{"compound": "V11Fe", "space_group": "Immm", "method": "r2SCAN+rVV10", "N(E) within ~0.4 eV of E_F [states/eV per atom]": 1.301}
{"compound": "Y8SiAs4S3", "space_group": "R-3m", "method": "HSE06", "N(E) within ~0.4 eV of E_F [states/eV per atom]": 0.197}
{"compound": "Cu3Si (tricopper silicide)", "space_group": "Pmmn", "method": "r²SCAN", "N(E) within ~0.4 eV of E_F [states/eV per atom]": 0.254}
{"compound": "SrNb6Sn6", "space_group": "P6/mmm", "system": "neutral Nb vacancy (VNb), periodic cell with 26 atoms", "method": "LDA", "N(E) within ~0.4 eV of E_F [states/eV per atom]": 0.726}
{"compound": "PdNiAgIn2", "space_group": "P3m1", "system": "Au dopant on a Pd site (AuPd) (next to 6 Ag, 2 In and 3 Ni), on 1 of 6 sublattice sites", "method": "BEEF-vdW", "N(E) within ~0.4 eV of E_F [states/eV per atom]": 0.472}
{"compound": "Zr6NbC7", "space_group": "R-3m", "system": "neutral Zr vacancy (VZr) (site 2 of 3), periodic cell with 42 atoms", "method": "r2SCAN+SOC", "remark": "doubtful: the cell's symmetry or starting geometry may have kept it from a lower structure", "N(E) within ~0.4 eV of E_F [states/eV per atom]": 0.205}
{"compound": "BaCu3O4", "space_group": "Cmmm", "method": "r²SCAN", "remark": "doubtful", "N(E) within ~0.4 eV of E_F [states/eV per atom]": 0.368, "near-E_F spin polarization [%]": -1.03}
{"compound": "Mg2YPt9", "space_group": "P4/mmm", "system": "In dopant on a Mg site (InMg), on 1 of 4 sublattice sites", "method": "r²SCAN", "N(E) within ~0.4 eV of E_F [states/eV per atom]": 0.712}
{"compound": "SrCa2YSe4", "space_group": "P2/m", "method": "r2SCAN+rVV10", "N(E) within ~0.4 eV of E_F [states/eV per atom]": 0.265}
{"compound": "Y5ZrN6", "space_group": "C2/m", "system": "O dopant on a N site (ON) (site 1 of 2), on 1 of 18 sublattice sites", "method": "rVV10", "N(E) within ~0.4 eV of E_F [states/eV per atom]": 0.159}
{"compound": "La2FeIn8", "space_group": "P4/mmm", "system": "Y substituting for La, 1 in 8", "method": "PBEsol", "remark": "not the ground state", "N(E) within ~0.4 eV of E_F [states/eV per atom]": 0.621, "near-E_F spin polarization [%]": -31.19, "net magnetic moment of the simulation cell (spin only) [μB]": 5.202, "maximum atom-resolved spin moment [μB]": 1.605}
{"compound": "Ti2Mn2VFeAl2", "space_group": "P-4m2", "method": "PBEsol", "remark": "doubtful", "N(E) within ~0.4 eV of E_F [states/eV per atom]": 0.993, "near-E_F spin polarization [%]": -35.10, "maximum atom-resolved spin moment [μB]": 2.165}
{"compound": "Pd4CdGa", "space_group": "P1", "method": "PBEsol", "N(E) within ~0.4 eV of E_F [states/eV per atom]": 0.371, "excess enthalpy over a mechanical mixture of C2/m Pd2Cd and C2/m Pd2Ga [meV atom⁻¹]": 7.348}
{"compound": "Ca2AgGa3Al4", "space_group": "C222", "method": "rMS-RPBEl", "N(E) within ~0.4 eV of E_F [states/eV per atom]": 0.274}
{"compound": "FeCu2Al4", "space_group": "I4/mmm", "system": "Co dopant on a Cu site (CoCu), 25% Co substitution", "method": "r2SCAN+rVV10", "N(E) within ~0.4 eV of E_F [states/eV per atom]": 0.312, "near-E_F spin polarization [%]": -20.11, "net magnetic moment of the simulation cell (spin only) [μB]": 4.139, "maximum atom-resolved spin moment [μB]": 1.743}
{"compound": "L12 TaRh3", "system": "Cd dopant on a Ta site (CdTa), on 1 of 8 sublattice sites", "method": "r²SCAN", "N(E) within ~0.4 eV of E_F [states/eV per atom]": 0.647}
{"compound": "Au4Ga3Sn3", "space_group": "P3m1", "system": "neutral Au vacancy (VAu) (site 1 of 4), periodic cell with 40 atoms", "method": "PBEsol", "N(E) within ~0.4 eV of E_F [states/eV per atom]": 0.367}
{"compound": "chromium gallium carbide MAX phase", "space_group": "P63/mmc", "method": "AM05", "N(E) within ~0.4 eV of E_F [states/eV per atom]": 0.906}
{"compound": "CoPd2Ni5", "space_group": "R3m", "system": "Ag dopant on a Ni site (AgNi) (site 4 of 5), 20% Ag substitution", "method": "r²SCAN", "N(E) within ~0.4 eV of E_F [states/eV per atom]": 0.959, "near-E_F spin polarization [%]": -67.67, "net magnetic moment of the simulation cell (spin only) [μB]": 5.313, "maximum atom-resolved spin moment [μB]": 2.040}
{"compound": "TaW3Mo4", "space_group": "Pmmm", "system": "neutral W vacancy (VW) (site 1 of 2), periodic cell with 32 atoms", "method": "r²SCAN", "N(E) within ~0.4 eV of E_F [states/eV per atom]": 0.553}
{"compound": "CaYTeSe", "space_group": "R3m", "method": "rMS-RPBEl", "N(E) within ~0.4 eV of E_F [states/eV per atom]": 0.386}
{"compound": "PdAuSn4", "space_group": "P4/mmm", "system": "Cd dopant on a Sn site (CdSn), 25% Cd substitution", "method": "HISS+SOC", "N(E) within ~0.4 eV of E_F [states/eV per atom]": 0.292}
{"compound": "Ti3V2C5", "space_group": "C2/m", "method": "r²SCAN", "N(E) within ~0.4 eV of E_F [states/eV per atom]": 0.332, "Hill-averaged shear modulus G_H [GPa]": 211.8, "VRH-averaged elastic modulus E [GPa]": 509.5, "Poisson's ratio (Hill)": 0.203, "v_L (polycrystal) [km s⁻¹]": 10.37, "speed of sound (shear waves, polycrystal) [km s⁻¹]": 6.329}
{"compound": "Co4PdNi", "space_group": "P-6m2", "system": "neutral Co vacancy (next to 9 Co and 3 Pd), 54-atom cell", "method": "PBEsol", "N(E) within ~0.4 eV of E_F [states/eV per atom]": 0.951, "near-E_F spin polarization [%]": -59.41, "maximum atom-resolved spin moment [μB]": 1.803}